First-principles data

RuCoRh [P3m1] by MACE-MPA-0 (machine-learned potential) -> formation energy per atom 0.13 eV per atom
CaCu3V4O12 [Im-3] by GGA-PBE -> formation energy per atom -1.96 eV per atom
ordered MoS₁.₅Te₀.₅ [P6̄m2], P3m1 ordered phase, 15% dissimilar pairs by MACE-MPA-0+D3(BJ) (machine-learned potential) -> formation energy per atom -0.76 eV per atom
Mg₂BiCl [R3m] by GGA-PBE -> formation energy per atom -0.57 eV per atom
Ta₂Mo₂Ge₃Si₅ [Amm2] by MACE-MPA-0 (machine-learned potential) -> formation energy per atom -0.31 eV per atom
ordered NiIn₁.₂₅Ga₀.₇₅ [P4̄3m] by MACE-MPA-0 (machine-learned potential) -> formation energy per atom -0.16 eV per atom
Zr₃SnO₈ [R3̄] by TPSS (remark: doubtful: it includes the strain energy of another functional's geometry) -> formation energy per atom -2.95 eV per atom
Hf2SiMoN4 [P4mm] by GGA-PBE -> formation energy per atom -0.86 eV per atom
ordered Sn₀.₅Si₀.₅C [P3m1] by GGA-PBEsol (remark: doubtful: it includes the strain energy of another functional's geometry) -> formation energy per atom 0.46 eV per atom
ferroelectric orthorhombic HfO₂ by GGA-PBE (remark: doubtful: it includes the strain energy of another functional's geometry) -> formation energy per atom -3.59 eV per atom; vs observed: HfO2 (phase not stated): formation enthalpy = -271.5 kcal/mol (298 K)
Ta2NbN3 [P-6] by r2SCAN+rVV10 (remark: doubtful: it includes the strain energy of another functional's geometry) -> formation energy per atom -1.39 eV per atom
ordered In₀.₅Ga₁.₅O₃ [R3̄], R3̄ ordered phase, 12% dissimilar pairs by GGA-PBE (remark: doubtful: it includes the strain energy of another functional's geometry) -> formation energy per atom -1.70 eV per atom
Cr₂AlVSe₆ [R3] by GGA-PBEsol -> formation energy per atom -0.61 eV per atom
Ta₂W₂S₅Te₃ [Cm] by r2SCAN+D3(BJ)-ATM (remark: doubtful: it includes the strain energy of another functional's geometry) -> formation energy per atom -0.74 eV per atom
LaCuO₃ [Pm3̄m], starting from the P4/mmm structure by r²SCAN -> formation energy per atom -2.28 eV per atom
HfMoCAs [P3m1] by DFT-LDA -> formation energy per atom -0.39 eV per atom
TiSn3S8 [P-3m1] by PET-MAD-S 1.6 (machine-learned potential) (remark: doubtful: it includes the strain energy of another functional's geometry) -> formation energy per atom -0.74 eV per atom
Li2SnTeO6 [R3] by MACE-MPA-0+D3(BJ) (machine-learned potential) -> formation energy per atom -1.81 eV per atom
ordered CdS₀.₅Se₀.₅ [P4/nmm] by vdW-DF -> formation energy per atom -0.62 eV per atom
GaInY2N4 [P2/m] by MACE-MPA-0 (machine-learned potential) -> formation energy per atom -0.74 eV per atom
InGa₃N₃As [Cm] by r²SCAN (remark: doubtful: it includes the strain energy of another functional's geometry) -> formation energy per atom -0.20 eV per atom
MgLaTiO₄ [I4mm] by r²SCAN -> formation energy per atom -2.94 eV per atom
Pb₂AlNbO₆ [Amm2] by GGA-PBEsol -> formation energy per atom -2.21 eV per atom
fluorite-type SiO₂ [Fm3̄m] by rSCAN (remark: doubtful: it includes the strain energy of another functional's geometry) -> formation energy per atom -1.73 eV per atom; vs observed: SiO2 (cristobalite): formation enthalpy = -909.5 kJ/mol (298 K)
In₃Ga₅Se₆S₂ [P3m1] by PET-OMAD-S+D3(BJ) (machine-learned potential) -> formation energy per atom -0.51 eV per atom
MgCd3Zn2O6 [P3m1], P3m1 order with 12% unlike pairs by PBE+D4 (remark: doubtful: it includes the strain energy of another functional's geometry) -> formation energy per atom -1.42 eV per atom
WSTe, two-dimensional (2D) nanosheet by PET-OMat-S (machine-learned potential) -> formation energy per atom -0.39 eV per atom
Sc2InGa2N5 [R-3m] by GGA-PBE (remark: doubtful: it includes the strain energy of another functional's geometry) -> formation energy per atom -0.68 eV per atom
HfMoTi₂O₈ [C222] by DFT-LDA (remark: doubtful: it includes the strain energy of another functional's geometry) -> formation energy per atom -3.15 eV per atom
MgZrInC [P6̄m2] by r²SCAN -> formation energy per atom -0.40 eV per atom
V2Cr2O5F7 [C2] by PBE+U -> formation energy per atom -2.59 eV per atom
Cd₄SSeTe₂ [R3m] by GGA-PBE -> formation energy per atom -0.51 eV per atom